DFT-r2SCAN run on orthorhombic Th2Rh2Ga [Immm] finished: shear modulus = 34.4 GPa, Young modulus = 94.6 GPa
DFT-r2SCAN run on orthorhombic Mn3Zn [Cmcm] finished: ρ = 6.60 g/cc, E_coh per atom = 2.85 eV per atom, DOS at E_F = 0.492 per eV per atom
DFT-r2SCAN run on orthorhombic AlPO4 (aluminum phosphate) [Pnma] finished: incompressibility = 132 GPa [measured: AlPO4 (phase not stated): bulk modulus = 36 GPa]
PBEsol+DMFT at 600 K with a fixed double counting, paramagnetic run on tetragonal LaYCo2C2 [P4_2/mcm] finished: paramagnetic DMFT band gap = 0.0 eV, DMFT mass renormalization = 2.49, electronic specific heat coefficient γ per formula unit from dynamical mean-field theory = 42.1 mJ/(mol K²), largest instantaneous local magnetic moment along one axis from DMFT = 1.56 μ_B, largest dynamically screened local magnetic moment along a single axis in the paramagnetic phase (DMFT) = 0.73 μ_B
r2SCAN+rVV10 run on tetragonal CsScO2 [I-42d] finished: incompressibility = 53 GPa
DFT-r2SCAN run on tetragonal Fe2IrB2 [P4/mbm] finished: maximum on-site magnetic moment = 2.71 μ_B, magnetic polarization J = 0.00 T, magnitude of the spin polarisation of the Fermi-level density of states = 0.00 %, energy change from FM to the most stable non-FM ordering = -28 meV per magnetic atom
r2SCAN+rVV10 run on trigonal Au2(O2)F6 [P-31m] (remark: the magnetic order is undecided) finished: maximum on-site magnetic moment = 0.88 μ_B, magnetic polarization J = 0.11 T, energy change from FM to the most stable non-FM ordering = -164 meV per magnetic atom
r2SCAN+rVV10 run on monoclinic MgHfO2(OH)2 [P2_1/c] finished: V/N = 9 Å³/atom
DFT-r2SCAN run on B2O3 [P61] finished: heat of formation = -2.5 eV per atom [measured: B2O3 (phase not stated): formation enthalpy = -2.6383 eV/atom (298 K, crystalline)]
PBEsol+DMFT at 600 K with a fixed double counting, paramagnetic run on Nb4Fe3CoSb4 [P-43m], double counting: fixed, bands: pbesol, kelvin: 600 finished: paramagnetic DMFT band gap = 0.0 eV, DMFT mass renormalization = 1.21, electronic specific heat coefficient γ per formula unit from dynamical mean-field theory = 22.3 mJ/(mol K²), long-time local moment from DMFT = 0.15 μ_B, largest instantaneous local magnetic moment along one axis from DMFT = 1.73 μ_B
r2SCAN+rVV10 run on monoclinic Al2Te2S [C2] finished: ρ = 3.70 g/cc, E_compound − E_competing phases = 72 meV/atom, E_coh per atom = 3.82 eV per atom
DFT-r2SCAN run on cubic Zr3Ir4Zn [Im-3m], (211) surface plane finished: γ_surf = 1.7 J/m2